DFT results

When Al1 Ni6 Pd1 in P4/mmm, tetragonal (-1.6% biaxial strain in the (001) plane) is calculated with GGA-PBEsol, the magnetic moment is 0.29 Bohr magnetons per atom.